Task: estimate the r2SCAN shifted to the HSE06 gap with spin–orbit coupling result for Tl4ThTe4 (C2/m, no. 12).
Answer: refractive index n at 13° from [100] (λ = 589 nm) 4.52, principal refractive index at 589 nm (axis inclined 17° to c) 4.62 and n (E ∥ b, λ = 589 nm) 4.59

Task: estimate the r²SCAN result for Hf2Pd2Zn3 (C2/m).
Answer: magnitude of e²qQ/h at the Pd site 73.1 MHz and highest-frequency Pd NQR line 19.8 MHz

Task: estimate the r²SCAN result for Al10Si2O19 (Pm, no. 6).
Answer: average QTAIM atomic volume of Al 3.4 Å^3, average QTAIM atomic volume of Si 2.9 Å^3 and average QTAIM atomic volume of O 15.4 Å^3

Task: estimate the r2SCAN with spin–orbit coupling result for Co (Fm-3m, no. 225).
Answer: orbital magnetic moment of cobalt with spins along the a axis 0.070 μ_B